DFT results

| Compound | Symmetry | Case | Method | Remark | Result |
|---|---|---|---|---|---|
| Zn2RhAl3 | R-3m | 10 GPa | HSE06 hybrid DFT | - | bulk modulus K 147 GPa |
| HfWO5 | C2/m | ordering with Cm symmetry, 86% of pairs unlike | r2SCAN meta-GGA | doubtful | mh* (harmonic average over directions) 2.131 m₀ |
| Cr8Co | I4/mmm | +4.5% (001) biaxial strain | r2SCAN meta-GGA | doubtful | unit-cell edge length a 8.848 Å; cell length c 2.780 Å; D_calc 7.246 g/cm3; average nearest-neighbor distance ⟨dNN⟩ 2.492 Å; minimum distance from Cr to its nearest neighbors 2.491 Å; longest Cr–X distance (X = first-shell neighbor) 2.536 Å |
| AgSn2Sb | Imma | - | DFT (PBEsol) | doubtful | density of states within about 0.4 eV of the Fermi energy 0.472 states/eV per atom; energy relative to the R-3m ordering 31.92 meV per atom |
| AuZnInSe3 | Cm | - | PBEsol0 | - | calculated lowest direct band-gap energy E_dir 0.669 eV |
| magnesium polonide | F-43m | - | PET-MAD-S 1.6 (machine-learned potential) | - | bulk modulus K 31 GPa |
| RuCoCuAl | P4mm | strained +1.5% in shear between [001] and [110] | DFT (PBEsol) | - | density of states within about 0.2 eV of the Fermi energy 1.169 states/eV per atom; average Fermi velocity 2.591 10⁵ m/s; spin polarization P close to the Fermi level -38.55 %; largest local magnetic moment (spin contribution) 1.055 Bohr magnetons; E_strained − E_unstrained 1.286 meV per atom; tangential stress 2.276 GPa |
| CdSn4Se5 | I4/m | 4.5 GPa | DFT (PBEsol) | - | calculated bandgap energy 0.0 eV |